When SiCl4 adsorbed on amorphous Al2O3 with 7.2 OH per nm² (coverage 0.90 per nm², intact) is calculated with r²SCAN+rVV10 (remark: one small patch, and a learned potential made the glass; the surface is metastable, as it has a lower form; a bond of the surface opens), the shortest Si-O bond length between adsorbate and surface is 1.73 Å, the d$_{min}$(H···Cl) for O-H···Cl hydrogen bonds donated by the surface is 2.55 Å and the largest Δd(Si-Cl) on adsorption is 0.224 Å.